Calculated properties

Task: estimate the RPBE//rev-vdW-DF2 result for the reaction CH3CHOH* → CH2CHOH* + H* on Co(0001) (remark: not checked against measurements).
Answer: ΔEr (each adsorbed species calculated separately) -0.13 eV

Q: What does RPBE at r²SCAN's lattice give for a complex of a N-for-O substitution and a P-for-Si substitution in hafnon (HfSiO4) (defect charge -2, Cs point symmetry)?
A: The phosphorus–nitrogen bond distance in the defect center is 1.571 Å.